Simulation summary

r2SCAN ΔSCF on r2SCAN+rVV10 geometries run on clean Si(111)-(2×2) adatom–rest-atom surface, Br atom (bonded to Si of the surface) of reacted HBr (split into Br (on Si) and H (on Si)), areal coverage of 0.65 per square nanometer (remark: not checked against measurements; the real surface's full reconstruction is left out; other products may be lower) finished: Br 3d5/2 XPS chemical shift referenced to the Br atom bonded to H in the free HBr molecule = -3.46 eV, initial-state contribution to the bromine 3d5/2 chemical shift from bromine bonded to hydrogen in HBr vapour = -0.42 eV, final-state contribution to the Br 3d5/2 core-level shift relative to Br bonded to H in gas-phase HBr = -3.04 eV